First-principles data

Calculations on F at the symmetric [1-210] tilt grain boundary with (10-13) boundary plane in hcp Ru (0.67 nm² per solute atom) with PBEsol (remark: only its sign in r2SCAN was checked against measurements) yield a Rice-Wang change in the work of separation per solute atom (negative if embrittling) (solute left where the cleavage finds it) of -3.22 eV.

With HSE06 ΔSCF on r²SCAN geometries, we obtain for the vacancy-aluminum pair (v_O–Al_Sc) in C-type Sc₂O₃ (charge +2, on the Sc site with 6 O at 2.08 to 2.16 Å, atom: Al with 5 O at 1.82 to 1.95 Å, part of the defect) (remark: such values missed their lab check, which had only other elements) a core-level Al 2p binding-energy shift (relative to Al on Sc's site at charge 0) of 0.48 eV.

Calculations on an intermediate of the gas-phase ligand exchange Ir(acac)3 + BH3 → IrH(acac)2 + BH2OC(CH3)(CHC(CH3)(O)) (singlet, with both the old and the new bonds; acac: acetylacetonate) with ωB97X-D3(BJ) yield an entropy at 298 K and 1 bar relative to the separated reactants of -142.0 J/(mol K), a Ir-B distance (additional bond between the two reactants) of 2.52 Å, a Ir-B Mayer bond order (additional bond between the two reactants) of 0.22 and a total Hirshfeld charge on the first reactant's atoms of 0.18 e.

With DD-r²SCAN, we obtain for the magnesium-fluorine pair (Mg_Al–F_O) in rhombohedral LaAlO₃ (space group No. 167) (energetically preferred configuration in each charge state) (remark: not checked against measurements) a transition level above valence band (+1/0) of 0.62 eV.

Calculations on the etch step (*Si)(*SiH)Si(OH)2 + H2O(g) + NH3(g) → (*Si)Si(OH)3 + *SiH2 + NH3(g) (H2O breaking the Si-Si chain bond, with NH3 as the proton's relay; once the site has reacted with 1 H2O) on Si(110) with a monolayer of H (one on each outermost Si atom) (computational cell spanning 1.25 nm² in the surface plane) with r²SCAN+rVV10 (remark: this method missed its lab check on barriers; a higher saddle may lie on the way; other bonds change too; the saddle covers only a later part of the step; the saddle covers only part of the step) yield a reverse barrier (from an intermediate) of 1.58 eV.

With HISS, we obtain for Sb on Cd's site in zinc-blende CdTe (space group F-43m) (net spin 0 μB at charge +1 and 1 μB at charge 0) (remark: other motions may carry the capture; one vibration describes it poorly; from an extrapolated curve; such barriers missed their lab check, and real ones can be far lower) a Marcus capture barrier (hole capture at charge 0) of 0.14 eV.

With HSE06, we obtain for molybdenum substituting for gallium (Mo_Ga) in zincblende GaAs (energetically preferred configuration in each charge state) (remark: the spin is unsure) a change in formation energy at a hydrostatic volume change of -1.5% (charge 0) of 18 meV, a change in formation energy at a hydrostatic volume change of +1.5% (charge 0) of -16 meV, a change in formation energy at -2% biaxial strain in the (001) plane in the most favourable orientation (charge 0) of -11 meV, a change in formation energy at +2% biaxial strain in the (001) plane in the most favourable orientation (charge 0) of -49 meV, a change in formation energy at -1% strain under uniaxial stress along [110] in the most favourable orientation (charge 0) of -2 meV and a change in formation energy at +1% strain under uniaxial stress along [110] in the most favourable orientation (charge 0) of -11 meV.

With r²SCAN with HSE06 band edges, we obtain for interstitial Pd in HfZrO4 (space group Cmmm) (remark: a further charge may be stable; a lower state may be missing) a highest stable charge of 4 e and a lowest stable charge of -2 e.

Calculations on a Ga atom (bonded to 5 O; 3.93 Å from the defect) at an O vacancy holding two H (charge 0; as two H on metals; the missing O was bonded to 1 In and 2 Ga; nearest metals Ga at 1.6 Å, Ga at 2.1 Å, In at 2.4 Å, Ga at 3.2 Å and Ga at 3.6 Å) in a-InGaO (In:Ga = 1:5) with r2SCAN (remark: such values missed their lab check; a learned potential made the glass) yield a quadrupole coupling C_Q of ⁷¹Ga of 8.5 MHz and a field-gradient asymmetry η of 0.70.

Calculations on a Ga atom (bonded to 5 O; 3.27 Å from the defect) at interstitial H (charge -1; as H on metal; nearest metals Ga at 1.9 Å, In at 1.9 Å, Ga at 3.0 Å, Ga at 3.2 Å and Ga at 3.3 Å) in a-InGaZnO (In:Ga:Zn = 2:3:1) with r2SCAN (remark: such values missed their lab check; a learned potential made the glass; usually not the lowest form at this charge) yield a quadrupole coupling C_Q of ⁷¹Ga of 8.8 MHz and a field-gradient asymmetry η of 0.43.

With r²SCAN ΔSCF on r²SCAN+rVV10 geometries, we obtain for an N atom (bonded to 2 C and Hf, and to Zn of the surface; one of 2 alike) of intact adsorbed Hf(NMe2)4 on hydroxyl-terminated wurtzite ZnO(0001) with bridging OH at a surface density of 5.6 nm⁻² (coverage 0.92 × 10¹⁴ cm⁻²) (remark: its lab check passed, but had no case like this; the slab has an unscreened polarization field; the slab's own field lowers the top's lines by roughly 0.2 eV against the substrate's; a bond of the surface opens) a core-level N 1s binding energy (from the vacuum level of the adsorbate-free surface, calibrated to one measured line) of 401.26 eV.

With HSE06 on r²SCAN geometries, we obtain for an O atom (bonded to 1 In, 1 Ga and 1 Zn at 1.85 to 2.10 Å) in a-InGaZnO (In:Ga:Zn = 2:1:3) (quenched structure 7, no defects) (remark: such values missed their lab check; a learned potential made the glass) a quadrupole coupling C_Q of ¹⁷O of 4.34 MHz.

With r2SCAN, we obtain for an O atom (bonded to 1 In and 2 Ga; 2.97 Å from the defect) at an O vacancy holding two H (charge 0; as two H on metals; the missing O was bonded to 2 In and 1 Ga; nearest metals Ga at 1.9 Å, Ga at 2.7 Å, In at 2.9 Å, Ga at 3.2 Å and In at 3.3 Å) in a-InGaO (In:Ga = 1:2) (remark: not checked against measurements; a learned potential made the glass; with the core hole its sign may differ) an initial-state O 1s binding-energy shift (relative to its element's mean in the defect-free film) of -0.20 eV and an initial-state O 1s binding-energy shift (relative to the same atom without the defect) of 0.03 eV.

Calculations on the vacancy-yttrium pair (v_O–Y_Ge) in alpha-quartz GeO₂ (charge 0, spin 1/2, about C1 symmetry, nucleus: O with 2 Ge at 1.74 to 1.76 Å, 3.36 Å from the atom with the most spin) with PBEsol on HSE06 geometries (remark: this charge is never the stable one) yield an isotropic ¹⁷O hyperfine coupling a of -8.40 MHz, an axial ¹⁷O hyperfine coupling b (A∥ = a + 2b) of -2.53 MHz, a quadrupole coupling eQVzz/h of ¹⁷O of -7.24 MHz and a net spin on the atom (in its Voronoi cell) of 0.023 electrons.

Calculations on Si₃H₈* dissociation into SiH₃SiHSiH₃* and H* on Si-terminated NbSi₂(10-12) with 5.2 preadsorbed I atoms per nm² (1.53 nm² of surface per periodic cell) with harmonic transition-state theory on RPBE//rev-vdW-DF2 (remark: the layer rearranges into a higher form than its reference, and a lower one may exist; any barrier to entering the layer is left out) yield a log10 of the reaction probability per collision from the gas (300 °C, if the layer doesn't block it) of -16.9.

With RPBE on r²SCAN geometries, we obtain for osmium substituting for nickel (Os_Ni) in Ni₂Si (space group No. 62) (most favorable crystallographically distinct site) (remark: not checked against measurements) a solution energy (against bulk Os and bulk Ni) of 0.67 eV.